Computed values

[r2SCAN+rVV10] TiO₂ (rutile, P4₂/mnm, clean (110) surface), reaction Ti* + SiBr4(g) → [1 Si in Ti's place]* + TiBr4(g) at a top Ti atom (originally bonded to 5 O), lateral cell area of 1.15 nm² (remark: not checked against measurements; sensitive to the slab's thickness): conversion-step reaction energy (negative = exothermic) = -0.48 eV